Computed values

PBEsol+D3(BJ) run on HP3-silicon disulfide finished: computed band gap = 3.17 eV
LDA run on Mg2LaTaO6 [R-3, no. 148], Ba-on-La substitution, 1 in 4 (remark: doubtful: it includes the strain energy of another functional's geometry) finished: substitution energy = 4.41 eV
SevenNet-l3i5 (machine-learned potential) run on K2Ag2SiGeO6 [C2, no. 5] (remark: doubtful: the cell and its end members may not have kept one structure) finished: energy of mixing from KAgSiO3 and KAgGeO3 in the C2/c structure = 1.448 meV/atom
PBE+D3(BJ) run on Bi2InSbTe6 [Cm, no. 8], freestanding sheet, 1 layer finished: mean distance to the nearest neighbour = 3.016 Å, height between the outermost atoms = 7.467 Å, lattice constant a = 4.297 Å, lattice constant b = 7.386 Å
r²SCAN run on CrTi3ZrN5 [I4mm, no. 107], (110) facet, 4.3 Å film (remark: doubtful: it includes the strain energy of another functional's geometry) finished: surface energy = 1.43 J/m2
rev-vdW-DF2 run on V3S4 (trivanadium tetrasulfide) [P6_3/m, no. 176], (0001) facet, 8.0 Å film finished: work function = 4.94 eV
GGA-PBEsol run on In5AlAs4P2 [Pmm2, no. 25], Zn-on-In substitution (site 2 of 3), 1 in 10 finished: substitution energy = 0.51 eV
GGA-PBE run on ZrTi5N6 [C2/m, no. 12], (010) facet, 9.2 Å film finished: work function = 3.17 eV
PBE+D3(BJ) run on NbPtSSe3 [P3m1], neutral S interstitial, 24-atom cell finished: largest shift of a host atom = 1.044 Å
HSE06@PBE run on Cd3SeTe2 [P3m1, no. 156], (11-20) facet, 6.9 Å film finished: ionization energy = 5.88 eV
PET-OMAD-S (machine-learned potential) run on As2Sb2Se3Te3 [Cm, no. 8], freestanding sheet, 1 layer (remark: doubtful: it includes the strain energy of another functional's geometry) finished: energy of formation = -0.01 eV/atom
r²SCAN run on PdNiGe2 [Pmn2_1, no. 31], (100) facet, 14.3 Å film finished: density of states within about 0.2 eV of the Fermi level = 0.386 states/eV per atom
GGA-PBEsol run on In4Sn3Pb [I-42m, no. 121], Bi-on-Pb substitution, 1 in 4 finished: lattice constant a = 8.261 Å, lattice constant c = 6.347 Å, mean distance from the doped site to its 6 nearest neighbours = 3.130 Å, change in volume per atom = -0.188 %
GGA-PBEsol run on SnSSe, freestanding sheet, under +2.4% of biaxial strain in its plane (remark: doubtful) finished: electron affinity = 5.21 eV
GGA-PBEsol run on rocksalt titanium mononitride [Fm-3m, no. 225], neutral N-site vacancy, 32-atom cell, Ti-rich finished: defect formation energy = -1.00 eV
r2SCAN+rVV10 run on ZnGeN2 (zinc germanium nitride) [P3m1, no. 156] finished: computed gap between filled and empty levels = 0.000 eV
PET-OMat-S+D3(BJ) (machine-learned potential) run on CdSiBi2 [I-42d, no. 122] finished: volume = 33.6 Å³/atom
PET-OMat-S+D3(BJ) (machine-learned potential) run on ZrPtSi [F-43m, no. 216], (110) facet, 4.3 Å film finished: surface energy = 2.26 J/m2
GGA-PBE run on Ni2B (dinickel boride) [I4/mcm, no. 140], neutral native B interstitial, 24-atom cell finished: density of states within about 0.4 eV of the Fermi level = 0.479 states/eV per atom
r²SCAN run on InAlAsSb [P3m1, no. 156], (11-20) facet, 8.6 Å film finished: surface energy = 0.53 J/m2
r²SCAN run on TiMoN [P3m1] finished: density of states within about 0.2 eV of the Fermi level = 0.384 states/eV per atom, mean Fermi velocity = 5.165 10⁵ m/s
r2SCAN0 run on ScAlO3 (scandium aluminate) [R3c, no. 161], Ge-on-Al substitution, 1 in 8 finished: computed widest gap near the Fermi level = 4.362 eV, computed gap between filled and empty levels = 2.333 eV, net spin moment of the cell = 1 μB, largest spin moment on one atom = 0.387 μB
GGA-PBE run on LaYAl2O6 [R32], neutral Y vacancy, 40-atom cell finished: net spin moment of the cell = 2.997 μB, largest spin moment on one atom = 0.269 μB
MACE-MPA-0 (machine-learned potential) run on Na3TlTe3 [Pm-3m, no. 221] finished: bulk modulus = 23 GPa